Computed values

crystal; space group; case; method; result; expt.
Ga₂SiO₅; Pnnm, orthorhombic; element: Ga; r²SCAN-L; "average ⁷¹Ga isotropic shielding 1692 ppm; Ga-71 chemical shielding spread between sites 48 ppm"; -
Ni2TiSi2O8; P21/c; -; r²SCAN+U; "largest local moment 1.70 μ_B; saturation magnetic polarisation Js 0.00 T; ferromagnetic stabilization energy relative to the lowest competing magnetic order -5 meV per magnetic atom"; -
BaCoSi; P4/nmm, tetragonal; -; r2SCAN; bulk elastic modulus 31 GPa; -
dibismuth tetroxide; P2/c, monoclinic; -; r2SCAN; bulk elastic modulus 99 GPa; -
Tl₃Ta₂₄S₁₆; P1̄, triclinic; -; r2SCAN; "surface energy γ of the lowest-energy face in its most stable termination 0.12 J/m2; electron work function for the energetically most favorable surface orientation and termination 4.90 eV"; -
Na₂HgGeO₄; Pc, monoclinic; -; r2SCAN; average volume per atom 14.8 Å³ per atom; -
Ca₂Sb; I4/mmm, tetragonal; (112) face; r2SCAN; surface energy per unit area 0.68 J/m2; -
La₂Th₂UO₁₀; R3̄m, rhombohedral; -; r2SCAN; "ρ_calc 8.69 g/cm^3; energy of cohesion 7.46 eV atom⁻¹"; -
Li₄₇TcO₂₃N; Pm, monoclinic; -; PBE0; ΔEf -1.67 eV atom⁻¹; -
yttrium orthoniobate; I4₁/amd, tetragonal; -; HSE06; calculated min. direct gap 5.68 eV; YNbO4 (C2/c): optical gap 4.1 eV (absorbance spectrum)
Au₂TiAl; Fm3̄m, cubic; -; r2SCAN; ΔEf -0.46 eV atom⁻¹; -
Fe₃Al₂N₃; P3̄m1, trigonal; -; r2SCAN; "ρ_calc 5.14 g/cm^3; E_compound − E_competing phases 490 meV/atom; energy of cohesion 4.81 eV atom⁻¹; total DOS at the Fermi energy 0.44 per eV per atom"; -